First-principles data

Na atom inserted into amorphous HfO<sub>2</sub>, defect charge +1, E<sub>F</sub> at mid-gap, mean over cells (lowest-energy site in each)
functional: DD-PBE0 on r²SCAN geometries
remark: not checked against measurements; a learned potential made the glass; the glass settled further in some cells
solution energy (against a free Na atom): -2.58 eV

V2AlC (P63/mmc), Nb on Al's site
functional: r2SCAN
remark: not checked against measurements
solution energy (against bulk Nb and bulk Al): 0.90 eV

TaN (P-6m2, No. 187), cadmium atom occupying a tantalum lattice site (Cd<sub>Ta</sub>)
functional: RPBE on r²SCAN geometries
remark: not checked against measurements; a structure wasn't relaxed in its final electronic state
solution energy (against bulk Cd and bulk Ta): 5.23 eV

Pd<sub>2</sub>Si (P-62m, No. 189), hafnium atom occupying a silicon lattice site (Hf<sub>Si</sub>), lowest of the nonequivalent sites, elemental-reference or zero-vacancy-energy bounds for the rich limits, equilibrium with other compounds disregarded
functional: PBEsol on r²SCAN geometries
remark: not checked against measurements
solution energy (Pd-rich, Hf from bulk Hf): -1.69 eV
solution energy (Si-rich, Hf from bulk Hf): 0.60 eV

Ga<sub>2</sub>O<sub>3</sub> in non-crystalline form, one Ar atom, min.-energy site, 1 cell, d(center–nearest atom) = 2.26 Å in pristine glass, min. contact d(Ar···O) = 2.68 Å
functional: PBE0-D3(BJ) on r²SCAN+rVV10 geometries
remark: not checked against measurements; a learned potential made the glass; bonds of the glass change
solution energy (from the free gas, negative if bound): 1.09 eV

ZrC (Fm-3m), Co on Zr's site
functional: optB86b-vdW on r²SCAN geometries
remark: not checked against measurements
solution energy (against bulk Co and bulk Zr): 5.61 eV

ZrN (Fm-3m, No. 225), gallium atom occupying a nitrogen lattice site (Ga<sub>N</sub>)
functional: optB86b-vdW on r²SCAN geometries
remark: not checked against measurements
solution energy (against bulk Ga and N2): 6.61 eV

Ni3Si (Pm-3m), K on Ni's site
functional: r2SCAN
remark: not checked against measurements
solution energy (against bulk K and bulk Ni): 7.10 eV

Rh atom inserted into amorphous Sc<sub>2</sub>O<sub>3</sub>, defect charge +1, E<sub>F</sub> at mid-gap, mean over cells (lowest-energy site in each)
functional: DD-PBE0 on r²SCAN geometries
remark: not checked against measurements; a learned potential made the glass; the glass settled further in some cells
solution energy (against a free Rh atom): -2.85 eV

HfC (Fm-3m), Y on Hf's site, rich limits set by the pure elements or spontaneous vacancies, ignoring other compounds
functional: RPBE on r²SCAN geometries
remark: not checked against measurements
solution energy (Hf-rich, Y from bulk Y): 1.19 eV
solution energy (C-rich, Y from bulk Y): 0.07 eV

Ag atom inserted into amorphous HfO<sub>2</sub>, defect charge +1, E<sub>F</sub> at mid-gap, mean over cells (lowest-energy site in each)
functional: r2SCAN
remark: not checked against measurements; a learned potential made the glass; the glass settled further in some cells
solution energy (against bulk Ag): 1.29 eV
solution energy (against a free Ag atom): -1.58 eV

ZrB<sub>2</sub> (P6/mmm, No. 191), bismuth atom occupying a boron lattice site (Bi<sub>B</sub>), chemical potentials bounded by the elemental phases or spontaneous vacancy formation, competing compounds not considered
functional: optB86b-vdW on r²SCAN geometries
remark: not checked against measurements; may not be converged with the cell's size
solution energy (Zr-rich, Bi from bulk Bi): 8.24 eV
solution energy (B-rich, Bi from bulk Bi): 9.82 eV

single Ir impurity atom in glassy SiOₓ with x = 1.5, charge state 0, ground-state site in each structural model, averaged over models
functional: r²SCAN+rVV10 on r²SCAN geometries
remark: not checked against measurements; the glass is a bond-switching model
solution energy (against bulk Ir): 1.17 eV
solution energy (against a free Ir atom): -6.40 eV

RhSi (Pnma), Na on Rh's site, rich limits set by the pure elements or spontaneous vacancies, ignoring other compounds
functional: PBEsol on r²SCAN geometries
remark: not checked against measurements
solution energy (Rh-rich, Na from bulk Na): 3.78 eV
solution energy (Si-rich, Na from bulk Na): 2.01 eV

Ni<sub>2</sub>Si (Pnma, No. 62), tungsten atom occupying a nickel lattice site (W<sub>Ni</sub>), lowest-energy inequivalent site
functional: PBEsol on r²SCAN geometries
remark: not checked against measurements
solution energy (against bulk W and bulk Ni): 1.61 eV

NbB<sub>2</sub> (P6/mmm, No. 191), gold atom occupying a boron lattice site (Au<sub>B</sub>)
functional: PBEsol on r²SCAN geometries
remark: not checked against measurements
solution energy (against bulk Au and bulk B): 4.29 eV

NbSi<sub>2</sub> (P6<sub>2</sub>22, No. 180), zinc atom occupying a niobium lattice site (Zn<sub>Nb</sub>), chemical potentials bounded by the elemental phases or spontaneous vacancy formation, competing compounds not considered
functional: r2SCAN
remark: not checked against measurements
solution energy (Nb-rich, Zn from bulk Zn): 3.97 eV
solution energy (Si-rich, Zn from bulk Zn): 2.36 eV

Li atom inserted into amorphous GeS<sub>2</sub>, defect charge +1, E<sub>F</sub> at mid-gap, mean over cells (lowest-energy site in each)
functional: r2SCAN
remark: not checked against measurements; a learned potential made the glass; the guest binds to a flaw of the glass in some cells; the glass settled further in some cells
solution energy (against bulk Li): -1.76 eV
solution energy (against a free Li atom): -3.33 eV

MoN (Pnma, No. 62), fluorine interstitial (F<sub>i</sub>), stablest site, F surrounded by 3 Mo and 4 N atoms, host N shifted off lattice sites, F reservoir: F<sub>2</sub> gas
functional: r²SCAN+rVV10 on rescaled r²SCAN geometries
remark: not checked against measurements; the defect's cell may have distorted, which slightly raises its energy
solution energy (without zero-point energy): 1.51 eV
solution energy (with zero-point energy from r2SCAN): 1.57 eV

Ru (P6<sub>3</sub>/mmc, No. 194), yttrium on a lattice site (Y<sub>Ru</sub>)
functional: r2SCAN
remark: not checked against measurements
solution energy (against bulk Y): 1.31 eV

Ti (P6<sub>3</sub>/mmc, No. 194), lithium on a lattice site (Li<sub>Ti</sub>)
functional: RPBE on r²SCAN geometries
remark: not checked against measurements
solution energy (against bulk Li): 0.85 eV

V<sub>2</sub>N (P-31m, No. 162), beryllium interstitial (Be<sub>i</sub>)
functional: r2SCAN
remark: not checked against measurements
solution energy (against bulk Be): 2.68 eV

a-SiOₓ (x = 1.5, Si<sub>44</sub>O<sub>66</sub> model), one triplet O2 molecule, at the minimum-energy site of one simulation cell, centre 2.99 Å from the closest atom of the guest-free glass, closest contact O···O = 2.99 Å
functional: r²SCAN+rVV10
remark: not checked against measurements; the glass is a bond-switching model; the search can miss sites where the gas takes an electron or reacts
solution energy (from the free gas, negative if bound): -0.32 eV
zero-point correction to the solution energy: 0.02 eV

RuAl (Pm-3m), Hf on Al's site, rich limits set by the pure elements or spontaneous vacancies, ignoring other compounds
functional: r2SCAN
remark: not checked against measurements
solution energy (Ru-rich, Hf from bulk Hf): -1.74 eV
solution energy (Al-rich, Hf from bulk Hf): -0.32 eV

TaSi<sub>2</sub> (P6<sub>2</sub>22, No. 180), gallium atom occupying a tantalum lattice site (Ga<sub>Ta</sub>)
functional: optB86b-vdW on r²SCAN geometries
remark: not checked against measurements
solution energy (against bulk Ga and bulk Ta): 4.07 eV

Ga atom inserted into amorphous LaAlO<sub>3</sub>, defect charge +1, E<sub>F</sub> at mid-gap, mean over cells (lowest-energy site in each)
functional: HSE06 on r²SCAN geometries
remark: not checked against measurements; a learned potential made the glass
solution energy (against a free Ga atom): -2.03 eV

MoC (P-6m2, No. 187), silicon interstitial (Si<sub>i</sub>)
functional: PBEsol on r²SCAN geometries
remark: not checked against measurements
solution energy (against bulk Si): 4.48 eV

IrSi (Pnma), In on Si's site
functional: optB86b-vdW on r²SCAN geometries
remark: not checked against measurements
solution energy (against bulk In and bulk Si): 1.90 eV

Ta<sub>4</sub>N<sub>3</sub> (I4/mmm, No. 139), cadmium interstitial (Cd<sub>i</sub>), vacancy-ordered rock-salt structure
functional: RPBE on r²SCAN geometries
remark: not checked against measurements
solution energy (against bulk Cd): 8.08 eV

MoP (P-6m2, No. 187), rhenium atom occupying a molybdenum lattice site (Re<sub>Mo</sub>)
functional: PBEsol on r²SCAN geometries
remark: not checked against measurements
solution energy (against bulk Re and bulk Mo): 0.88 eV

Re (P6<sub>3</sub>/mmc, No. 194), niobium on a lattice site (Nb<sub>Re</sub>)
functional: r2SCAN
remark: not checked against measurements
solution energy (against bulk Nb): 0.67 eV

ScAl (Pm-3m, No. 221), manganese atom occupying a scandium lattice site (Mn<sub>Sc</sub>), chemical potentials bounded by the elemental phases or spontaneous vacancy formation, competing compounds not considered
functional: RPBE on r²SCAN geometries
remark: not checked against measurements
solution energy (Sc-rich, Mn from bulk Mn): 0.84 eV
solution energy (Al-rich, Mn from bulk Mn): -0.02 eV